AgRhP2O8 (C2/m, monoclinic) was studied in HSE, where its largest local magnetic moment (spin contribution) equals 0.636 μ_B.
Within PBEsol+DMFT, Pb4Mn (Fmmm, orthorhombic) (constrained to the MnSn4 lattice) is found to have a maximum dynamically screened moment of a d shell in the paramagnetic state of 2.770 μ_B and a largest equal-time local magnetic moment of any d shell of 3.061 μ_B.
Pd3Ni (Cmmm, orthorhombic) was studied in MS0 (remark: doubtful: the cell isn't fully relaxed), where its DOS within ~0.2 eV of EF equals 1.067 states/eV per atom, its average Fermi velocity equals 3.180 10⁵ m/s, its spin polarization near the Fermi level equals -63.14 % and its largest local magnetic moment (spin contribution) equals 1.171 μ_B.
cadmium cyanamide (R-3m, rhombohedral) (-0.8% (0001) biaxial strain) was studied in vdW-DF3-opt1 (remark: doubtful), where its orientationally averaged effective hole mass (harmonic average) equals 0.798 m0.
MoKCs2F6 (Fm-3m, cubic) was studied in optPBE-vdW, where its compression modulus equals 37 GPa.
Within PBEsol+SOC, Ir5Al (P4/mmm) is found to have a calculated band gap of 0.00 eV.
Ni3Cu3Mo4 (P3m1, trigonal) was studied in MACE-MPA-0 (machine-learned potential), where its lowest Γ-point phonon frequency excluding acoustic modes (imaginary reported as negative) equals -46.75 cm-1.
Within HSE, hexagonal zinc telluride (P6_3mc, hexagonal) (ε = +2% along [11-20], all other strain components zero) is found to have a mean nearest-neighbor separation of 2.670 angstrom, a d_min(Te–first shell) of 2.670 angstrom and a maximum first-shell Te–neighbour separation r_max of 2.683 angstrom.
Within AM05, Co5Fe3Mn2 (P4/mmm, tetragonal) is found to have a magnetic moment of 0.84 Bohr magnetons per atom.
Within r²SCAN, potassium peroxide (Cmce, orthorhombic) (ε = +1.5% along [100], all other strain components zero) is found to have an electron band mass of 1.01 m0.
Zr2N2O (I4/mmm, tetragonal) (+1% (100) biaxial strain) was studied in GGA-PBEsol (remark: doubtful), where its electron band mass equals 0.33 m0.
TiLiCs2Cl6 (P-3m1, trigonal) was studied in r²SCAN, where its magnetic moment equals 0.10 Bohr magnetons per atom.
Within optPBE-vdW, FeMoSc (Imma, orthorhombic) is found to have a calculated band gap of 0.00 eV.
SiPd2 (I4/mmm, tetragonal) ([100], [001] shear strain component = +3.38%) was studied in SCAN+rVV10 (remark: doubtful), where its average Fermi velocity equals 8.373 10⁵ m/s.
AlZnSbSe (R3m, rhombohedral) was studied in r²SCAN+SOC, where its volume equals 26.2 Å³/atom.
copper(II) hexafluorozirconate (P2/c, monoclinic) was studied in HSE, where its magnetic moment equals 0.12 Bohr magnetons per atom.
Within MS2, GeSb3 (R-3m, rhombohedral) is found to have a volume of 26.7 Å³/atom.
IAtCl2 (P-1, triclinic) (pressurized to 0.5 GPa) was studied in TM, where its calculated Eg^dir equals 0.907 eV.
Within GGA-PBEsol, Zn2Mg4Se5Te (P3m1, trigonal) is found to have an electron band mass of 0.15 m0.
ZnSnPb5Se7 (R3m, rhombohedral) (under uniaxial strain of +1% in the [0001] direction) was studied in BEEF-vdW, where its volume equals 29.8 Å³/atom.
Tl4HClBr2 (P2/m, monoclinic) (constrained to the Cs4HClBr2 lattice) was studied in GGA-PBEsol, where its mean nearest-neighbor separation equals 2.891 angstrom and its average distance from the Tl site to its 6 nearest neighbors equals 3.542 angstrom.
Within PBEsol+DMFT, Al8Ni2Nb (Immm, orthorhombic) is found to have a maximum dynamically screened moment of a d shell in the paramagnetic state of 0.086 μ_B, a largest equal-time local magnetic moment of any d shell of 1.714 μ_B and a mass enhancement m*/m of 1.087.
In5Ga2BN8 (P3m1) was studied in MACE-MPA-0 (machine-learned potential), where its volume equals 13.8 Å³/atom.
NiPd2Ti5Si8 (Pm, monoclinic) (+1% (001) biaxial strain) was studied in r²SCAN, where its maximum first-shell Ni–neighbour separation r_max equals 2.502 angstrom and its strain along the (001) plane normal equals -0.857 %.